1. (1 0 0)-oriented Zn4RuSc2 surface (P4/nmm, No. 129), 16.7 Å film: TM calculated band gap 0.00 eV
2. Co5BSi2 (I4/mcm), (101) surface, 3.8 Å film: GGA-PBEsol work function φ 4.91 eV
3. (0 1 0)-oriented InZr4Sc surface (Cmmm, No. 65), 21.2 Å film: HSE06 calculated band gap 0.00 eV
4. V3Ag2S6Se (P-62m, No. 189): MS-PBEl DOS within ~0.4 eV of EF 0.469 states/eV per atom